Simulation summary

HSE06 on r2SCAN geometries run on a-InGaZnO4 (cooling rate 270 K/ps), Ga atom (bonded to 3 O; to 4 O without the defect; 1.80 Å from the defect) at an O vacancy (charge 0; the missing O was bonded to 2 Ga and 1 Zn; nearest metals Zn at 1.6 Å, Ga at 1.8 Å, Ga at 1.8 Å, Zn at 3.2 Å and In at 3.4 Å) (remark: such values missed their lab check; a learned potential made the glass) finished: ⁷¹Ga quadrupolar coupling constant C_Q = 15.8 MHz